Crystal & Space group & System & experiment & Method & Result \\
\hline
ordered In0.5Al0.5P0.5As0.5 & Pmm2, no. 25 & - & - & DFT (PBE) & mean atomic volume 24.8 Å3/atom \\
Fe3Si & Fm-3m, no. 225 & constrained to the Fe3Al lattice & unstrained Fe3Si (D0_3 (AlFe3 type), Fm-3m): saturation moment per atom 1.21 μB (6.5 K) & TPSS & net magnetization 1.32 μB per atom \\
GeBi2Te4 & - & two-dimensional structure & - & DFT-LDA & electron affinity 4.45 eV \\
CaPbPI & Pmm2, no. 25 & - & - & DFT (PBE) & calculated density 4.008 g/cm^3; mean NN distance 2.826 angstrom; a-axis lattice constant 4.262 angstrom; b-axis lattice constant 4.735 angstrom; lattice parameter c 8.318 angstrom; average distance from the Ca site to its 4 nearest neighbors 2.926 angstrom \\